Simulation summary

Ge3Sn5 (space group R3m) was studied in HSE06, where its calculated band gap equals 0.00 eV.
Within Hartree-Fock, GeSi5 (space group P3m1) (-2.25% (0001) biaxial strain, out-of-plane dimension fixed) is found to have a calculated band gap of 6.20 eV.
Within HSE06, CaPt3B (space group P-6m2) is found to have a calculated band gap of 0.00 eV.
YInS3 (space group Pnma) was studied in HSE06, where its calculated band gap equals 2.62 eV.